Relaxed structures from a DFT study of interstitial O near the interface of HfO2 on Si(001)

They can include metastable forms and reference structures, such as a clean host or a free molecule. Learned potentials proposed many of the starting structures, and made any amorphous part.

A periodic cell (H4Hf39O91Si104, charge -2), relaxed in r2SCAN:
238
Lattice="10.8885 0 0 0 10.8885 0 -0.3885 -0.5417 31.6355" pbc="T T T"
O 6.581 9.673 0.132
O 1.373 9.416 0.169
O 1.21 4.181 0.336
Si 7.67 8.433 0.435
Si 0.168 10.507 0.416
Si 2.413 3.088 0.571
Si 5.488 10.837 0.568
Si 5.874 4.982 0.74
Si 10.874 5.222 0.656
Si 2.443 8.289 0.69
Si 7.511 3.207 0.796
Si 1.24 1.341 1.706
Si 9.376 9.494 1.747
Si 4.012 4.117 1.939
Si 6.717 6.822 1.916
Si 3.974 9.571 1.895
Si 6.636 1.41 1.991
Si 9.338 4.076 1.983
Si 1.177 6.796 1.952
Si 8.089 0.006 3.185
Si 2.574 0.051 3.197
Si 10.755 2.639 3.182
Si 5.304 8.163 3.241
Si 10.68 8.176 3.232
Si 5.252 2.716 3.348
Si 2.618 5.478 3.262
Si 8.071 5.516 3.332
Si 1.228 4.057 4.542
Si 1.193 9.556 4.55
Si 9.407 1.339 4.597
Si 6.657 4.117 4.624
Si 3.936 6.839 4.631
Si 6.696 9.542 4.551
Si 3.896 1.351 4.652
Si 9.414 6.841 4.68
Si 5.316 -0.013 5.934
Si 8.032 2.72 5.936
Si 10.786 5.428 5.944
Si 2.548 8.196 5.939
Si 10.742 -0.006 5.963
Si 2.551 2.734 5.972
Si 5.289 5.465 5.981
Si 8.015 8.201 5.969
Si 1.197 1.369 7.314
Si 6.661 1.359 7.305
Si 3.924 4.091 7.331
Si 9.397 4.083 7.287
Si 1.226 6.804 7.322
Si 6.658 6.835 7.313
Si 3.938 9.531 7.289
Si 9.375 9.538 7.337
Si 2.579 0.008 8.632
Si 8.035 5.458 8.625
Si 8.008 0.004 8.692
Si 5.295 2.716 8.669
Si 10.734 2.731 8.666
Si 2.575 5.45 8.703
Si 5.277 8.17 8.663
Si 10.729 8.157 8.674
Si 3.906 1.353 10.019
Si 9.38 1.381 10.025
Si 1.197 4.075 10.049
Si 6.677 4.112 9.979
Si 3.953 6.808 10.049
Si 9.37 6.786 10.033
Si 1.231 9.533 9.989
Si 6.619 9.522 10.038
Si -0.114 0.017 11.34
Si 8.029 2.779 11.347
Si 5.238 -0.007 11.389
Si 2.559 2.704 11.403
Si 5.322 5.424 11.38
Si 10.732 5.438 11.412
Si 7.959 8.113 11.372
Si 2.571 8.181 11.366
Si 6.591 1.458 12.625
Si 9.373 9.517 12.588
Si 3.952 4.064 12.727
Si 1.251 6.801 12.724
Si 1.205 1.348 12.794
Si 9.368 4.089 12.793
Si 6.634 6.751 12.814
Si 3.887 9.511 12.789
Si 7.997 0.068 13.793
Si 10.696 8.164 13.966
Si 5.283 2.724 14.132
Si 2.658 5.45 14.088
Si 5.216 8.103 14.136
Si 2.548 -0.009 14.192
Si -0.122 2.755 14.154
Si 8.003 5.391 14.215
Si 6.686 9.611 15.12
Si 9.245 1.348 15.277
Si 9.471 6.785 15.424
Si 1.128 9.435 15.431
Si 3.969 1.333 15.547
Si 1.312 4.128 15.485
Si 6.598 4.046 15.617
Si 3.93 6.747 15.646
Si 8.083 8.349 16.425
Si 10.316 -0.271 16.524
Si 5.554 -0.004 16.712
Si 0.342 5.877 16.73
Si 1.988 7.635 16.665
Si 7.691 2.308 16.779
Si 2.888 2.984 16.855
Si 5.137 5.218 17.12
O 9.153 9.512 17.133
O 6.645 1.115 17.282
O 6.935 7.65 17.288
O 4.001 4.041 17.526
O 4.996 9.883 17.876
O 10.559 0.454 17.966
H 8.396 2.836 17.97
H 2.184 8.064 18.065
O 2.255 2.329 18.189
O 0.004 5.396 18.223
O 5.725 5.755 18.542
Hf 6.008 7.977 19.082
Hf 9.199 10.249 19.257
Hf 0.968 1.41 19.444
O 7.761 8.926 19.355
O 1.679 10.309 19.437
O 3.935 7.862 19.551
Hf 3.692 9.984 19.64
O 10.53 2.831 19.737
O 8.017 0.89 19.839
O 4.294 1.072 19.818
O 8.563 6.11 19.779
O 5.952 3.042 19.947
Hf 10.091 4.833 19.974
O 10.176 8.718 20.094
Hf 3.92 3.192 20.232
O 2.477 4.57 20.484
Hf 6.842 4.953 20.482
O 5.561 9.73 20.505
O 10.424 0.358 20.677
Hf 6.175 0.946 20.691
O 8.496 3.762 20.693
O 6.572 7.135 20.801
O 2.103 2.004 20.995
O 4.821 5.042 21.076
Hf 3.354 6.608 21.159
Hf 8.503 7.88 21.167
Hf 0.886 9.522 21.305
Hf 9.158 1.964 21.393
O 0.324 5.217 21.548
O 3.018 9.951 21.511
O 1.529 7.577 21.554
O 7.759 9.782 21.849
O 7.195 1.976 22.099
O 4.068 2.82 22.226
Hf 1.624 3.733 22.305
O 4.458 7.665 22.312
O 9.104 6.262 22.378
O -0.217 2.71 22.536
O 6.879 4.88 22.522
O 5.223 0.386 22.556
O 10.137 8.619 22.579
Hf 3.127 0.773 22.711
Hf 5.802 9.084 22.693
O 1.143 0 22.761
O 3.027 5.394 22.94
Hf 0.127 6.729 22.969
O 9.024 0.886 23.345
Hf 5.002 4.458 23.252
O 7.483 7.947 23.338
O 2.033 2.213 23.68
Hf 8.749 9.75 23.786
Hf 6.785 1.422 24.011
Hf 7.793 5.997 24.006
Hf 0.175 1.289 24.092
O 0.819 4.984 24.053
O 1.574 7.659 24.341
O 6.678 10.325 24.324
O 3.182 10.424 24.38
O 5.989 3.187 24.457
O 5.672 5.957 24.498
O 10.567 10.16 24.593
O 5.014 8.534 24.714
O 9.867 6.654 24.829
Hf 2.571 5.936 24.928
O 3.63 4.176 25.08
O 8.507 4.367 25.177
Hf 1.437 9.514 25.298
O 5.005 1.245 25.491
O 0.098 2.775 25.488
Hf 10.453 4.73 25.731
O 7.915 1.434 25.775
O 8.517 9.424 25.808
Hf 4.662 10.19 25.794
O 1.23 0.592 25.901
O 7.572 6.84 25.954
Hf 5.614 7.208 26.105
Hf 4.328 2.909 26.373
O 1.349 5.577 26.524
O 3.607 6.751 26.49
Hf 9.289 7.698 26.61
Hf 7.727 3.246 26.79
O 0.257 8.646 26.82
O 3.01 9.358 26.781
O 5.855 4.141 26.901
O 6.069 9.148 27.074
Hf 7.942 -0.166 27.302
Hf 0.482 1.797 27.327
O 2.466 2.745 27.359
O 9.7 3.321 27.354
O 9.854 5.918 27.51
O 9.823 0.396 27.76
O 4.383 0.347 27.929
O 7.048 1.707 28.02
Hf 2.205 6.595 28.083
O 5.979 6.728 28.174
O 8.835 8.827 28.289
O 1.374 0.166 28.646
O 7.763 4.32 28.725
Hf -0.143 9.669 28.715
Hf 3.033 9.87 28.688
O 4.667 2.955 28.808
O 3.588 5.31 28.757
Hf 5.787 4.853 28.87
Hf 10.002 4.556 29.005
O 1.6 8.38 29.007
O 0.479 2.94 29.107
O 6.9 -0.448 29.161
Hf 5.56 1.153 29.25
Hf 2.445 3.612 29.176
O 1.109 5.33 29.195
Hf 6.331 8.487 29.175
O 4.41 8.663 29.496
O 7.457 7.409 30.547
O 10.144 10.234 30.559
O 2.738 2.421 30.767
O 5.387 4.848 30.823
O 4.659 0.244 30.881
O 9.734 5.076 30.93
H 7.373 2.288 30.983
H 2.704 7.053 31.184

A periodic cell (H4Hf39O91Si104, charge -2), relaxed in r2SCAN:
238
Lattice="10.8885 0 0 0 10.8885 0 -0.3885 -0.5417 31.6355" pbc="T T T"
O 1.392 9.402 0.146
O 6.57 9.669 0.059
O 1.219 4.185 0.336
Si 7.691 8.444 0.384
Si 0.19 10.495 0.389
Si 2.421 3.088 0.548
Si 5.509 10.852 0.549
Si 5.887 4.971 0.73
Si 0.007 5.234 0.674
Si 2.463 8.281 0.677
Si 7.528 3.199 0.787
Si 1.259 1.33 1.687
Si 9.391 9.488 1.724
Si 4.029 4.097 1.929
Si 6.742 6.821 1.882
Si 3.998 9.568 1.876
Si 6.667 1.396 1.989
Si 9.357 4.064 1.975
Si 1.211 6.792 1.963
Si 2.59 0.035 3.186
Si 8.114 -0.013 3.183
Si 10.773 2.621 3.173
Si 5.328 8.151 3.222
Si 10.693 8.166 3.223
Si 5.268 2.693 3.341
Si 2.644 5.457 3.264
Si 8.083 5.505 3.316
Si 1.249 4.032 4.539
Si 1.211 9.538 4.545
Si 6.718 9.518 4.547
Si 3.916 1.326 4.648
Si 9.433 1.318 4.597
Si 6.675 4.097 4.615
Si 3.966 6.819 4.624
Si 9.433 6.818 4.671
Si 5.333 -0.042 5.934
Si 8.048 2.696 5.933
Si 10.802 5.4 5.941
Si 2.568 8.169 5.934
Si 10.763 -0.033 5.969
Si 2.569 2.705 5.972
Si 5.309 5.438 5.982
Si 8.034 8.171 5.968
Si 1.221 1.337 7.322
Si 6.681 1.328 7.307
Si 3.944 4.058 7.332
Si 9.417 4.052 7.29
Si 1.246 6.771 7.321
Si 6.682 6.8 7.317
Si 3.958 9.496 7.293
Si 9.396 9.503 7.34
Si 2.6 -0.031 8.643
Si 8.054 5.42 8.635
Si 8.024 -0.035 8.696
Si 5.311 2.678 8.675
Si 10.751 2.694 8.672
Si 2.591 5.41 8.706
Si 5.297 8.13 8.669
Si 10.749 8.116 8.681
Si 3.931 1.307 10.035
Si 9.4 1.336 10.033
Si 6.697 4.067 9.989
Si 9.391 6.742 10.047
Si 1.251 9.49 10
Si 6.639 9.479 10.049
Si 1.216 4.031 10.061
Si 3.974 6.761 10.054
Si 5.261 -0.058 11.412
Si -0.099 -0.033 11.356
Si 2.572 2.649 11.418
Si 8.044 2.724 11.358
Si 5.34 5.373 11.393
Si 10.747 5.385 11.429
Si 2.594 8.132 11.374
Si 7.98 8.072 11.389
Si 9.391 9.475 12.619
Si 6.625 1.397 12.655
Si 3.974 3.999 12.739
Si 1.268 6.755 12.731
Si 1.222 1.288 12.818
Si 9.385 4.021 12.809
Si 6.653 6.703 12.825
Si 3.904 9.455 12.808
Si 8.031 0.024 13.855
Si -0.165 8.12 13.987
Si 2.667 5.387 14.081
Si 2.554 -0.083 14.224
Si 5.293 2.643 14.152
Si -0.118 2.676 14.186
Si 8.018 5.329 14.217
Si 5.243 8.056 14.156
Si 6.716 9.555 15.168
Si 9.289 1.265 15.38
Si 9.499 6.718 15.412
Si 1.332 4.054 15.48
Si 1.127 9.382 15.492
Si 3.987 1.234 15.582
Si 6.619 3.972 15.611
Si 3.934 6.681 15.628
Si 8.123 8.267 16.442
Si 0.362 5.806 16.715
Si 2.007 7.563 16.683
Si 10.313 10.511 16.679
Si 5.589 -0.076 16.785
Si 7.705 2.257 16.821
Si 2.887 2.891 16.856
Si 5.122 5.126 17.07
O 6.93 7.484 17.186
O 9.171 9.383 17.216
O 6.646 1.08 17.327
O 4.004 3.951 17.499
H 8.372 2.823 18.017
O 5.081 9.796 17.978
O 10.568 0.289 18.145
H 2.223 7.961 18.091
O 2.238 2.264 18.196
O -0.006 5.318 18.199
O 5.674 5.67 18.506
Hf 5.979 7.84 18.942
O 7.726 8.769 19.274
Hf 1.011 1.333 19.495
Hf 9.203 10.092 19.534
O 3.97 7.872 19.6
O 1.793 10.269 19.597
O 8.54 6.009 19.739
O 4.345 1.071 19.762
O 10.575 2.78 19.769
Hf 3.788 10.002 19.783
O 8.056 0.874 19.893
O 5.942 2.99 20.039
Hf 10.109 4.789 19.958
Hf 3.893 3.148 20.297
O 10.307 8.573 20.277
O 2.502 4.587 20.418
Hf 6.828 4.859 20.487
O 8.509 3.714 20.668
O 6.473 6.97 20.662
O 5.623 9.788 20.745
O 10.575 0.336 20.841
Hf 6.198 0.992 20.778
O 2.111 1.99 21.068
O 4.831 4.979 21.127
Hf 3.378 6.55 21.128
Hf 8.319 7.705 21.078
Hf 9.207 1.941 21.378
O 0.373 5.286 21.483
Hf 0.953 9.541 21.493
O 8.423 9.736 21.477
O 1.628 7.61 21.597
O 3.111 10.022 21.717
O 7.319 1.96 22.191
O 3.912 2.956 22.323
Hf 1.631 3.825 22.275
O 9.181 6.314 22.354
O 4.42 7.578 22.382
O 5.035 0.689 22.5
O 10.604 2.858 22.544
O 6.912 4.841 22.561
Hf 5.045 9.358 22.848
O 3.029 5.399 22.951
Hf 0.186 6.775 22.963
O 10.497 8.794 23.018
Hf 3.148 0.974 23.084
O 7.49 7.951 23.069
O 1.181 -0.092 23.28
Hf 5.031 4.438 23.323
O 9.203 0.77 23.379
Hf 8.623 9.631 23.501
O 6.78 10.417 23.61
O 1.894 2.415 23.724
Hf 7.799 6.082 23.97
Hf 0.1 1.56 24.14
O 0.818 5.076 24.051
Hf 7.116 1.434 24.177
O 3.447 10.032 24.185
O 1.664 7.679 24.365
O 5.874 2.974 24.528
O 5.693 5.974 24.519
O 9.882 6.729 24.791
O 5.292 8.686 24.836
Hf 2.593 5.961 24.947
O 3.665 4.237 25.141
Hf 1.532 9.565 25.145
O 3.855 1.283 25.186
O 8.495 4.5 25.191
O 0.193 2.951 25.565
O 8.647 9.661 25.578
O 8.406 1.743 25.747
O 0.746 0.474 25.787
Hf 10.445 4.887 25.756
O 7.598 7.025 25.849
Hf 4.674 10.332 25.898
O 6.281 0.597 25.951
Hf 5.642 7.244 26.16
Hf 4.282 2.85 26.329
O 1.373 5.645 26.548
O 3.599 6.887 26.48
Hf 9.313 7.867 26.501
O 0.237 8.818 26.61
O 2.901 9.55 26.709
Hf 7.769 3.38 26.855
O 5.871 4.166 26.901
Hf 7.855 -0.03 27.186
O 6.036 9.108 27.166
Hf 0.384 1.905 27.361
O 2.422 2.759 27.358
O 9.753 3.53 27.374
O 9.871 6.122 27.499
O 9.75 0.55 27.829
O 4.367 0.431 27.924
O 7.126 1.848 28.071
Hf 2.233 6.668 28.092
O 5.975 6.761 28.201
O 8.823 8.962 28.151
O 1.335 0.288 28.582
Hf -0.216 9.797 28.636
O 7.795 4.469 28.741
O 3.596 5.355 28.745
Hf 2.96 9.972 28.651
O 4.644 2.986 28.789
Hf 5.773 4.878 28.851
O 1.533 8.481 28.889
Hf 10.017 4.738 29.018
O 6.873 -0.378 29.105
O 0.453 3.039 29.118
Hf 2.441 3.654 29.156
O 1.127 5.423 29.214
Hf 6.262 8.56 29.185
Hf 5.594 1.224 29.25
O 4.311 8.72 29.449
O 7.499 7.461 30.488
O 10.172 10.231 30.529
O 2.725 2.435 30.732
O 5.384 4.827 30.812
O 4.7 0.298 30.878
H 7.374 2.276 30.97
O 9.759 5.15 30.967
H 2.714 7.046 31.163

A periodic cell (H4Hf39O91Si104), relaxed in r2SCAN:
238
Lattice="10.8885 0 0 0 10.8885 0 -0.3885 -0.5417 31.6355" pbc="T T T"
O 1.329 9.356 0.164
O 1.154 4.129 0.298
Si 7.635 8.37 0.393
Si 0.159 10.488 0.4
Si 5.334 10.673 0.441
Si 2.37 3.056 0.558
Si 7.439 3.196 0.719
Si 5.83 5.012 0.719
Si 10.846 5.188 0.654
Si 2.382 8.219 0.695
Si 1.216 1.31 1.704
Si 9.318 9.488 1.688
Si 6.523 1.341 1.813
Si 9.282 4.033 1.936
Si 3.963 4.119 1.901
Si 6.703 6.798 1.929
Si 3.909 9.493 1.905
Si 1.124 6.748 1.967
Si 8.003 -0.006 3.098
Si 2.538 0.017 3.193
Si 10.71 2.611 3.154
Si 5.279 8.127 3.245
Si 10.619 8.161 3.198
Si 5.209 2.67 3.259
Si 2.582 5.448 3.264
Si 8.05 5.474 3.32
Si 9.34 1.31 4.543
Si 1.187 4.024 4.528
Si 1.145 9.524 4.529
Si 6.663 9.53 4.527
Si 3.874 1.33 4.621
Si 6.616 4.062 4.574
Si 3.902 6.806 4.627
Si 9.384 6.816 4.662
Si 5.289 -0.027 5.916
Si 10.688 -0.03 5.925
Si 2.523 2.705 5.95
Si 7.995 2.694 5.91
Si 10.76 5.409 5.93
Si 2.513 8.173 5.924
Si 7.984 8.181 5.945
Si 5.261 5.418 5.953
Si 1.159 1.339 7.285
Si 6.636 1.338 7.294
Si 3.896 4.061 7.316
Si 9.364 4.06 7.263
Si 1.201 6.78 7.313
Si 6.629 6.803 7.284
Si 3.908 9.512 7.269
Si 9.346 9.512 7.32
Si 2.548 -0.013 8.615
Si 10.709 2.712 8.643
Si 8.012 5.439 8.609
Si 5.252 8.146 8.638
Si 7.986 -0.017 8.678
Si 5.272 2.696 8.66
Si 2.556 5.428 8.69
Si 10.709 8.138 8.664
Si 3.883 1.33 10.007
Si 9.362 1.363 10.012
Si 1.176 4.053 10.034
Si 6.658 4.094 9.972
Si 3.935 6.788 10.036
Si 9.35 6.765 10.021
Si 1.213 9.511 9.985
Si 6.597 9.499 10.019
Si -0.129 0.005 11.333
Si 8.017 2.763 11.342
Si 5.224 -0.026 11.378
Si 2.541 2.687 11.393
Si 5.307 5.41 11.374
Si 10.719 5.421 11.403
Si 7.943 8.1 11.358
Si 2.564 8.163 11.364
Si 6.581 1.439 12.622
Si 9.355 9.508 12.579
Si 3.938 4.044 12.72
Si 1.242 6.782 12.722
Si 1.194 1.333 12.792
Si 9.365 4.069 12.792
Si 6.623 6.74 12.805
Si 3.883 9.496 12.789
Si 7.992 0.061 13.803
Si 10.692 8.165 13.951
Si 5.271 2.707 14.13
Si 2.649 5.425 14.091
Si 5.222 8.097 14.142
Si 2.544 -0.019 14.192
Si -0.124 2.736 14.166
Si 7.997 5.382 14.2
Si 6.691 9.609 15.145
Si 9.244 1.331 15.303
Si 9.471 6.78 15.397
Si 1.121 9.432 15.429
Si 1.318 4.098 15.512
Si 3.965 1.314 15.565
Si 6.598 4.034 15.601
Si 3.922 6.736 15.636
Si 8.122 8.356 16.425
Si 10.331 -0.274 16.562
Si 5.564 0 16.742
Si 0.339 5.877 16.695
Si 1.982 7.629 16.656
Si 7.687 2.308 16.785
Si 2.915 2.97 16.894
Si 5.146 5.214 17.094
O 9.188 9.494 17.2
O 6.642 1.123 17.331
O 6.981 7.653 17.305
O 4.04 4.023 17.571
O 5.015 9.901 17.95
O 10.587 0.441 18.026
H 8.384 2.857 17.976
H 2.148 8.052 18.064
O -0.027 5.424 18.203
O 2.363 2.342 18.304
O 5.733 5.769 18.519
Hf 5.973 8.013 19.004
Hf 9.23 10.238 19.313
O 7.716 8.99 19.379
Hf 0.997 1.407 19.467
O 3.913 7.916 19.547
O 1.673 10.311 19.535
Hf 3.685 10.021 19.693
O 10.583 2.86 19.792
O 8.553 6.148 19.813
O 8.098 0.919 19.886
O 4.329 1.084 19.918
Hf 10.097 4.878 19.937
O 5.974 3.022 20.04
Hf 3.937 3.183 20.165
O 10.108 8.758 20.324
O 2.47 4.588 20.41
Hf 6.825 4.966 20.434
O 5.498 9.746 20.606
O 8.509 3.784 20.659
O 6.502 7.135 20.721
O 10.487 0.39 20.782
Hf 6.25 0.916 20.771
O 4.803 5.083 21.019
O 2.064 1.972 21.096
Hf 3.335 6.657 21.102
Hf 8.353 7.861 21.151
Hf 9.218 2.024 21.372
O 0.341 5.295 21.507
O 1.518 7.667 21.539
Hf 0.878 9.611 21.479
O 2.973 10.057 21.615
O 7.651 9.877 21.863
O 7.334 1.938 22.195
O 3.961 2.95 22.202
Hf 1.677 3.892 22.195
O 4.43 7.658 22.329
O 9.157 6.384 22.384
O 6.903 4.939 22.479
O 5.241 0.498 22.609
O -0.151 2.778 22.578
Hf 3.21 0.857 22.758
Hf 5.687 9.124 22.76
O 2.985 5.493 22.87
O 10.264 8.795 22.898
Hf 0.167 6.793 22.98
O 1.151 -0.093 23.22
Hf 4.989 4.585 23.178
O 7.428 7.951 23.218
O 9.199 0.745 23.427
Hf 8.615 9.702 23.726
O 2.018 2.412 23.775
O 0.848 5.065 24.042
Hf 7.871 5.999 24.019
Hf 0.093 1.45 24.135
Hf 6.811 1.459 24.122
O 5.791 3.145 24.325
O 1.626 7.771 24.302
O 3.429 10.322 24.364
O 6.692 10.328 24.362
O 5.829 5.919 24.537
O 3.109 1.913 24.587
O 9.943 6.655 24.823
O 5.115 8.486 24.771
Hf 2.574 6.061 24.948
O 3.705 4.423 24.995
O 8.534 4.394 25.228
Hf 1.712 9.58 25.267
O 0.256 2.855 25.553
O 5.284 1.194 25.658
O 8.859 9.614 25.716
O 0.777 0.405 25.776
O 8.026 1.517 25.775
Hf 10.515 4.801 25.773
O 7.701 7.043 25.837
Hf 4.821 10.17 25.899
Hf 4.319 2.929 26.088
Hf 5.725 7.163 26.129
O 3.658 6.87 26.483
O 1.418 5.674 26.552
Hf 9.455 7.773 26.578
O 0.384 8.71 26.713
O 3.065 9.52 26.796
Hf 7.802 3.252 26.918
O 5.866 3.984 26.939
O 6.251 9.13 27.081
O 2.621 2.701 27.347
Hf 8.041 -0.174 27.371
Hf 0.524 1.823 27.383
O 9.807 3.381 27.381
O 9.914 5.985 27.512
O 9.867 0.493 27.851
O 4.536 0.296 27.985
O 7.17 1.641 28.086
Hf 2.404 6.673 28.149
O 6.151 6.654 28.128
O 8.968 8.894 28.222
O 1.474 0.224 28.548
O 7.829 4.293 28.749
O 3.727 5.259 28.675
Hf -0.026 9.716 28.701
Hf 3.155 9.94 28.846
Hf 5.85 4.8 28.927
Hf 10.173 4.628 29.025
O 1.651 8.462 29.008
O 0.603 2.972 29.079
O 4.811 2.92 29.157
Hf 2.605 3.581 29.171
O 1.26 5.359 29.195
O 4.328 8.346 29.193
Hf 6.326 8.411 29.19
O 6.972 10.352 29.227
Hf 5.681 1.119 29.326
O 7.513 7.366 30.504
O 10.236 10.269 30.515
O 4.396 -0.118 30.64
O 2.711 2.359 30.763
O 5.4 5.039 30.842
H 7.334 2.314 30.895
O 9.778 5.115 30.904
H 2.659 7.004 31.179
O 6.041 8.964 31.599

A periodic cell (H4Hf39O91Si104), relaxed in r2SCAN:
238
Lattice="10.8885 0 0 0 10.8885 0 -0.3885 -0.5417 31.6355" pbc="T T T"
O 1.328 9.353 0.166
O 1.153 4.125 0.299
Si 7.635 8.367 0.395
Si 0.158 10.485 0.401
Si 5.334 10.671 0.442
Si 2.369 3.053 0.56
Si 7.438 3.192 0.721
Si 5.829 5.009 0.721
Si 10.845 5.185 0.656
Si 2.381 8.215 0.696
Si 1.215 1.306 1.706
Si 9.317 9.484 1.689
Si 6.522 1.338 1.815
Si 9.281 4.03 1.938
Si 3.962 4.116 1.903
Si 6.702 6.795 1.931
Si 3.908 9.489 1.907
Si 1.123 6.744 1.968
Si 8.002 -0.009 3.1
Si 2.537 0.014 3.195
Si 10.71 2.608 3.156
Si 5.278 8.124 3.246
Si 10.618 8.158 3.2
Si 5.208 2.666 3.26
Si 2.581 5.445 3.265
Si 8.049 5.471 3.321
Si 9.339 1.306 4.545
Si 1.186 4.021 4.53
Si 1.145 9.52 4.53
Si 6.662 9.527 4.529
Si 3.873 1.327 4.622
Si 6.615 4.059 4.576
Si 3.901 6.802 4.628
Si 9.383 6.812 4.663
Si 5.288 -0.031 5.918
Si 10.688 -0.033 5.926
Si 7.994 2.69 5.911
Si 10.759 5.406 5.932
Si 2.512 8.17 5.926
Si 7.983 8.177 5.947
Si 2.522 2.701 5.952
Si 5.26 5.415 5.955
Si 1.158 1.336 7.286
Si 6.635 1.335 7.295
Si 3.895 4.057 7.318
Si 9.364 4.057 7.265
Si 1.2 6.777 7.314
Si 6.628 6.8 7.286
Si 3.906 9.508 7.27
Si 9.345 9.509 7.322
Si 2.547 -0.016 8.617
Si 10.708 2.709 8.645
Si 8.011 5.435 8.61
Si 5.251 8.142 8.64
Si 7.985 -0.02 8.68
Si 5.271 2.692 8.662
Si 2.555 5.424 8.691
Si 10.708 8.135 8.665
Si 3.882 1.327 10.009
Si 9.361 1.359 10.013
Si 1.175 4.05 10.036
Si 6.657 4.091 9.974
Si 3.934 6.785 10.038
Si 9.349 6.761 10.023
Si 1.212 9.508 9.987
Si 6.596 9.496 10.021
Si -0.13 0.002 11.334
Si 8.016 2.759 11.344
Si 5.223 -0.03 11.38
Si 2.54 2.683 11.395
Si 5.306 5.406 11.376
Si 10.718 5.417 11.405
Si 7.942 8.096 11.36
Si 2.563 8.159 11.366
Si 6.579 1.436 12.624
Si 9.354 9.505 12.581
Si 3.937 4.041 12.722
Si 1.24 6.779 12.723
Si 1.193 1.33 12.794
Si 9.364 4.066 12.793
Si 6.622 6.737 12.806
Si 3.882 9.492 12.791
Si 7.991 0.058 13.804
Si 10.691 8.162 13.952
Si 5.27 2.704 14.132
Si 2.648 5.421 14.092
Si 5.221 8.094 14.144
Si 2.543 -0.023 14.194
Si -0.126 2.732 14.168
Si 7.995 5.378 14.201
Si 6.69 9.605 15.147
Si 9.243 1.328 15.304
Si 9.47 6.776 15.399
Si 1.12 9.429 15.431
Si 1.317 4.095 15.513
Si 3.964 1.31 15.566
Si 6.597 4.03 15.602
Si 3.922 6.732 15.637
Si 8.121 8.352 16.426
Si 10.329 -0.278 16.563
Si 5.563 -0.004 16.744
Si 0.338 5.873 16.697
Si 1.981 7.625 16.657
Si 7.686 2.304 16.787
Si 2.914 2.967 16.896
Si 5.144 5.21 17.096
O 9.186 9.49 17.202
O 6.641 1.119 17.333
O 6.98 7.649 17.306
O 4.039 4.019 17.573
O 10.586 0.438 18.028
H 8.384 2.853 17.977
O 5.014 9.897 17.951
H 2.149 8.05 18.065
O -0.028 5.421 18.204
O 2.361 2.337 18.305
O 5.732 5.765 18.521
Hf 5.972 8.009 19.006
Hf 9.229 10.234 19.315
O 7.715 8.986 19.381
Hf 0.996 1.403 19.469
O 3.912 7.912 19.549
O 1.672 10.308 19.537
Hf 3.684 10.017 19.694
O 10.582 2.856 19.794
O 8.552 6.145 19.814
O 8.097 0.916 19.888
O 4.328 1.081 19.919
Hf 10.096 4.874 19.939
O 5.973 3.018 20.041
Hf 3.936 3.179 20.167
O 10.107 8.754 20.326
O 2.469 4.585 20.412
Hf 6.823 4.962 20.435
O 5.497 9.742 20.608
O 8.508 3.781 20.66
O 6.501 7.132 20.722
O 10.486 0.386 20.784
Hf 6.249 0.912 20.772
O 4.802 5.079 21.021
O 2.063 1.968 21.097
Hf 3.334 6.653 21.104
Hf 8.351 7.857 21.152
Hf 9.217 2.02 21.373
O 0.34 5.292 21.509
O 1.517 7.663 21.54
Hf 0.877 9.608 21.48
O 2.972 10.053 21.616
O 7.65 9.873 21.865
O 7.333 1.934 22.196
O 3.961 2.946 22.204
Hf 1.676 3.888 22.196
O 4.429 7.654 22.331
O 9.156 6.381 22.386
O 6.902 4.936 22.481
O 5.24 0.494 22.611
O -0.152 2.774 22.58
Hf 3.209 0.854 22.759
Hf 5.686 9.121 22.761
O 2.984 5.489 22.872
O 10.264 8.792 22.9
Hf 0.166 6.79 22.981
O 1.15 -0.096 23.221
Hf 4.989 4.581 23.179
O 7.427 7.947 23.219
O 9.198 0.742 23.429
Hf 8.615 9.699 23.727
O 2.018 2.408 23.777
O 0.847 5.062 24.043
Hf 7.87 5.996 24.02
Hf 0.092 1.446 24.136
Hf 6.81 1.456 24.124
O 5.79 3.141 24.327
O 1.625 7.768 24.304
O 3.427 10.319 24.366
O 6.691 10.325 24.363
O 5.828 5.916 24.539
O 3.109 1.911 24.588
O 9.942 6.651 24.825
O 5.114 8.483 24.772
Hf 2.573 6.057 24.949
O 3.705 4.42 24.997
O 8.533 4.39 25.229
Hf 1.711 9.577 25.268
O 0.255 2.852 25.555
O 5.283 1.191 25.659
O 8.859 9.611 25.717
O 0.776 0.401 25.777
O 8.025 1.514 25.776
Hf 10.514 4.798 25.774
O 7.699 7.04 25.839
Hf 4.82 10.166 25.901
Hf 4.318 2.926 26.09
Hf 5.724 7.16 26.13
O 3.657 6.866 26.484
O 1.417 5.67 26.554
Hf 9.454 7.77 26.58
O 0.383 8.706 26.716
O 3.064 9.517 26.797
Hf 7.801 3.249 26.919
O 5.865 3.982 26.94
O 6.251 9.127 27.082
O 2.619 2.697 27.348
Hf 8.04 -0.177 27.372
Hf 0.523 1.82 27.384
O 9.806 3.377 27.382
O 9.913 5.982 27.513
O 9.866 0.49 27.852
O 4.535 0.293 27.986
O 7.169 1.638 28.087
O 6.149 6.651 28.129
Hf 2.402 6.669 28.15
O 8.967 8.891 28.223
O 1.472 0.22 28.549
O 3.725 5.256 28.677
Hf -0.027 9.712 28.703
O 7.828 4.29 28.75
Hf 3.154 9.937 28.848
Hf 5.848 4.798 28.928
Hf 10.172 4.624 29.026
O 1.65 8.459 29.01
O 0.602 2.968 29.081
O 4.81 2.917 29.158
Hf 2.603 3.578 29.173
O 1.259 5.355 29.196
O 4.329 8.344 29.195
Hf 6.327 8.408 29.191
O 6.971 10.349 29.228
Hf 5.679 1.116 29.327
O 7.512 7.363 30.506
O 10.235 10.265 30.516
O 4.396 -0.12 30.642
O 2.71 2.356 30.764
O 5.399 5.035 30.844
H 7.332 2.31 30.897
O 9.777 5.111 30.906
H 2.657 7.001 31.18
O 6.041 8.961 31.601
